Computed values

harmonic transition-state theory on optB88-vdW//rev-vdW-DF2 predicts that the surface reaction Al(Me-amd)I(ads) → Al(Me-amd)(ads) + I(ads) on IrAl(110) with mixed Al/Ir termination (Me-amd: N,N'-dimethylacetamidinate) (remark: the same calculation in rev-vdW-DF2 missed its lab check on barriers) has a lg(k_fwd/s⁻¹) at 200 °C of 11.2, a lg(k_fwd/s⁻¹) at 300 °C of 11.4, a lg(k_fwd/s⁻¹) at 400 °C of 11.5 and a log10 of the backward rate constant in site⁻¹ s⁻¹ at 300 °C and unit coverages of 9.2.